{"compound": "orthorhombic BaAlSi4O3N5", "space_group": "#36", "method": "r2SCAN+SOC", "r2SCAN gap with the coupling [eV]": 3.66}
{"compound": "trigonal Y2H2Br3Cl", "space_group": "#156", "method": "r2SCAN+SOC", "r2SCAN gap with the coupling [eV]": 4.12}
{"compound": "rhombohedral BaBi2Al2O7", "space_group": "#155", "method": "r2SCAN+SOC", "r2SCAN gap with the coupling [eV]": 3.74}
{"compound": "tetragonal Rb4Cd3F10", "space_group": "#139", "method": "r2SCAN+SOC", "r2SCAN gap with the coupling [eV]": 4.16}